Compound, Symmetry, Case, Method, Remark, Result
Ge2Sb4SeTe7, Pm, "Br substituting for Te (site 2 of 7), 1 in 14", HSE, doubtful: it includes the strain energy of another functional's geometry, substitution energy E_sub 0.17 eV
scandium platinum germanide ScPtGe, Pnma, "(001) surface, 7.4 Å slab", PET-OMat-S (machine-learned potential), -, surface energy σ 1.47 J m⁻²
Sr2Rh4Sn3Sb, C222, "Al substituting for Sn (5-fold site), 1 in 9", GGA-PBEsol, -, DOS within ~0.4 eV of E_F 0.536 states/eV per atom
In4NPAs2, Pmm2, "Al substituting for In (next to 1 N), site fraction 1/16", HSE, -, calculated HOMO-LUMO gap 0.000 eV
iridium nickel silicide Ir3Ni5Si8, Cm, "Ru substituting for Ir (6-fold site), site fraction 1/6", r²SCAN, -, lattice parameter a 11.77 Å; lattice constant b 6.642 Å; c 5.261 Å; avg. dopant–NN distance (6 neighbors) 2.391 Å; relative change in volume per atom -0.277 %
rubidium mercury bromide RbHgBr3, C2/m, "(001) surface, 15.3 Å slab", r²SCAN, -, EA 3.86 eV
PtNiCu2, P4mm, -, HSE, -, calculated energy gap 0.00 eV
SnHgSe2, R3m, "sheet, 1 layer", r²SCAN+D3(BJ), -, calculated energy gap 0.53 eV
Y5Ni2Bi intermetallic, Fmmm, "neutral Ni antisite on the Y site (14-fold site), 32-atom supercell, elemental reference states", vdW-DF2, doubtful: it includes the strain energy of another functional's geometry, formation energy -0.53 eV
Ga4N3As, Cm, "Pb substituting for Ga (next to 3 N), site fraction 1/16", LDA, doubtful: it includes the strain energy of another functional's geometry, substitution energy E_sub 3.35 eV
indium aluminum arsenide In2AlAs3, Cmc21, "(110) surface, 12.4 Å slab", r²SCAN, -, surface energy σ 0.58 J m⁻²
IrRh2Pt intermetallic, P4/mmm, "(110) surface, 3.8 Å slab", PBEsol+DMFT, -, max. long-lived d moment (PM state) 0.221 Bohr magnetons; largest equal-time local magnetic moment of any d shell 1.316 Bohr magnetons; mass enhancement m*/m 1.180
Mo3Pd13 intermetallic, Amm2, "Ni substituting for Pd (site 1 of 7), site fraction 1/26", r²SCAN, -, DOS within ~0.4 eV of E_F 0.868 states/eV per atom
ordered GaP0.5As0.5, P21/m, "neutral Ga vacancy (next to 1 As, 1 Ga and 2 P), 32-atom supercell, elemental reference states", r²SCAN+D3(BJ)-ATM+SOC, doubtful: it includes the strain energy of another functional's geometry, formation energy 2.88 eV
vanadium hafnium niobium carbide VHfNbC3, P3m1, "neutral vanadium vacancy, 24-atom supercell", optPBE-vdW, "doubtful: the average over energy may be far from the value at the Fermi level itself, and can even change the other way", DOS within ~0.4 eV of E_F 0.334 states/eV per atom
Pd2Ag7 intermetallic, P-31m, "(10-10) surface, 8.5 Å slab", GAM, -, workfunction 3.98 eV
Mg2Cd2S3Te, R3m, "Bi substituting for Te, site fraction 1/4", GGA-PBEsol, -, substitution energy E_sub 2.19 eV
Ba4Mg2RhCu intermetallic, P-6m2, "neutral Cu vacancy, 32-atom supercell, elemental reference states", GGA-PBEsol, doubtful, formation energy 0.36 eV
Fe3PtPd3Ni5 intermetallic, Pm, -, r²SCAN, -, lattice parameter a 5.291 Å; lattice constant b 3.625 Å; c 8.286 Å
AlVO4, C2/m, -, PET-MAD-S 1.6 (machine-learned potential), -, "VRH shear modulus G 82.76 GPa; Hill Young's modulus E_H 212.2 GPa; Poisson's ratio (Voigt–Reuss–Hill average) 0.282; speed of sound (longitudinal, polycrystalline) 8.591 km s⁻¹; transverse acoustic velocity v_T in polycrystalline form 4.733 km s⁻¹; Θ_D (elastic) 714.2 K"
In5AlP3As3, P1, "neutral P interstitial, 24-atom cell", GGA-PBEsol, doubtful, net magnetic moment of the simulation cell (spin only) 0.331 Bohr magnetons; maximum local spin moment 0.058 Bohr magnetons
MgLaZn2In intermetallic, I-4m2, "(100) surface, 6.6 Å slab", MS0, doubtful: it includes the strain energy of another functional's geometry, surface energy σ 1.11 J m⁻²
La2NiAgZn intermetallic, P21/m, "(001) surface, 20.7 Å slab", GGA-PBEsol, -, DOS within ~0.2 eV of E_F 0.787 states/eV per atom
TaW2Mo8 intermetallic, C2/m, "(110) surface, 12.4 Å slab", HSE, doubtful: it includes the strain energy of another functional's geometry, surface energy σ 3.61 J m⁻²
gold aluminum sulfide AuAlS2, P42/m, -, MACE-MPA-0 (machine-learned potential), without LO-TO splitting, highest Γ-point phonon frequency 447 cm-1
MgAg2GeS4, I-4, "Pb substituting for Ge, site fraction 1/5", r²SCAN, -, substitution energy E_sub 1.01 eV
MnFe2PdNi2 intermetallic, P4mm, -, GGA-PBEsol, -, lattice parameter a 2.607 Å; c 10.53 Å; volumetric mass density 9.066 g/cm³; mean nearest-neighbour (NN) spacing 2.503 Å; minimum interatomic distance 2.476 Å
Ba4SbBr5, C2/m, "(110) surface, 14.2 Å film", HSE, -, mean nearest-neighbour (NN) spacing 3.227 Å; height difference between the highest and lowest nuclei in the film 13.21 Å; minimum interatomic distance 3.044 Å
TaAl6, I4/mmm, "(101) surface, 8.4 Å film", LDA, -, DOS within ~0.2 eV of E_F 0.598 states/eV per atom
Sr2Au4AgSn3 intermetallic, P-4m2, "neutral Sr antisite on the Sn site (5-fold site), 30-atom supercell, elemental reference states", HSE, doubtful: it includes the strain energy of another functional's geometry, formation energy 0.70 eV
Cs2ZnSbH, P21/m, -, AM05, -, average volume per atom 35.5 Å³ per atom
Ba2HfS2Se2, I4/mmm, "(100) surface, 7.4 Å film", r²SCAN, -, EA 3.15 eV